Simulation summary

We ran SCAN+rVV10 on a sheet of Sb2SSeTe (remark: doubtful) and found that its electron affinity is 5.05 eV. When Ag substituting for Cu in Mg2CuInS4 [I-42m] (1 in 4) is calculated with DFT (r2SCAN), the lattice constant a is 5.652 Å, the lattice constant c is 11.19 Å, the mean distance from the doped site to its 4 nearest neighbours is 2.532 Å and the change in volume per atom is 1.850 %. When RbK2Bi(11-20) surface [P-6m2] (12.4 Å film) is calculated with DFT (PBEsol), the electron affinity is 2.45 eV. When CaAg$_2$GeS$_4$ [I222] is calculated with MACE-MPA-0+D3(BJ) (machine-learned potential), the energy of formation is -0.79 eV/atom. We ran DFT (r2SCAN) on Co substituting for Pt in Mg5Rh2Pt [Pbam] (1 in 4) and found that its density of states within about 0.4 eV of the Fermi level is 0.383 states/eV per atom. We ran DFT (PBEsol) on V$_{Ga}^{0}$ (site 1 of 4) in Ga$_4$Al$_2$NP$_5$ [P3m1] (36-atom cell) and found that its calculated gap between filled and empty levels is 0.000 eV. When the (10$\bar{1}$0) face of BaRh$_2$In [R$\bar{3}$m] (4.0 Å film) is calculated with DFT (LDA), the work function is 2.88 eV. We ran DFT (PBEsol) on Ag$_{Pd}$ in ScPdP [P31m] (1 in 9) (remark: doubtful: the average over energy may be far from the value at the Fermi level itself, and can even change the other way) and found that its density of states within about 0.4 eV of the Fermi level is 0.225 states/eV per atom. When Fe2Al [I41/amd] is calculated with PET-OMat-S (machine-learned potential) (remark: doubtful: the cell is unstable against strain in DFT), the shear modulus (Hill average) is 39.90 GPa, the Young's modulus (Hill average) is 109.1 GPa, the elastic constant C11 is 142.1 GPa, the elastic constant C12 is 136.7 GPa, the elastic constant C13 is 126.1 GPa and the elastic constant C33 is 169.9 GPa. We ran rMS-RPBEl on O$_{F}$ (site 4 of 5) in NaZr$_2$VF$_{11}$ [C2/m] (1 in 22) and found that its net spin moment of the cell is 5 μB and its largest spin moment on one atom is 2.371 μB. We ran DFT (r2SCAN) on Cu12InGaSn2 [P-6m2] (remark: doubtful: the k-mesh, or the interpolation on it, may be too coarse) and found that its lattice constant a is 5.390 Å and its lattice constant c is 8.612 Å. When Sn substituting for Cu (site 2 of 2) in famatinite Cu3SbS4 [I-42m] (1 in 12) is calculated with hybrid DFT (HSE06) (remark: doubtful: it includes the strain energy of another functional's geometry), the substitution energy is 2.24 eV. When Sb substituting for Mo (site 1 of 2) in BaMo6Te6 [P-6] (1 in 12) is calculated with hybrid DFT (HSE06) (remark: doubtful: a hybrid seldom loses a moment, so this one has probably kept a false state from its start), the calculated widest gap near the Fermi level is 0.324 eV, the calculated gap between filled and empty levels is 0.000 eV, the net spin moment of the cell is 0.000 μB and the largest spin moment on one atom is 0.003 μB. We ran PBEsol+D3(BJ) on an isolated sheet of Bi$_2$Sb$_4$SeTe$_8$ [C2/m] (1 layer) (remark: doubtful: it includes the strain energy of another functional's geometry) and found that its energy of formation is -0.02 eV/atom. We ran WC on the (100) face of Ba$_4$Bi$_2$S [C2/m] (12.3 Å film) and found that its ionization energy is 1.56 eV. When the (010) face of W$_2$MoVO$_8$ [Cmmm] (6.8 Å film) is calculated with DFT (PBEsol), the density of states within about 0.2 eV of the Fermi level is 0.421 states/eV per atom, the spin polarisation near the Fermi level is -10.01 % and the largest spin moment on one atom is 0.741 μB.